Simulation summary

RPBE ΔSCF on r²SCAN+rVV10 geometries run on uncovered (0001) face of ruthenium, surface Ru atom (bonded to 9 Ru, and to C of the adsorbate; 0.1 Å above the adsorbate-free surface's top heavy atom) beside reacted COS (split into CO (on Ru) and S (on Ru)), surface coverage 0.99 nm⁻² (remark: its lab check passed, but had no case like this; other products may be lower) finished: Ru 3d5/2 XPS peak position on a Fermi-referenced binding-energy scale calibrated with one measured line = 279.92 eV, Ru 3d5/2 chemical shift referenced to the substrate's own Ru 3d5/2 line = -0.07 eV